Calculated properties

According to r²SCAN, VFeCoGa (P4/nmm, no. 129) (remark: doubtful: the cells may be in different spin or electronic states, so their differences needn't come from the stated change) has a density of states within about 0.4 eV of the Fermi level of 0.681 states/eV per atom, a spin polarisation near the Fermi level of -1.24 %, a largest spin moment on one atom of 2.124 μB and an energy relative to the F-43m order of -19.25 meV/atom.